DFT results

Task: estimate the rVV10 result for monoclinic InAlSe2Te (space group Cm).
Answer: volume 27.2 Å^3/atom

Task: estimate the PET-OMAD-S (machine-learned potential) result for orthorhombic RuAl2 (space group Fddd) (at p = 8 GPa).
Answer: volume 13.1 Å^3/atom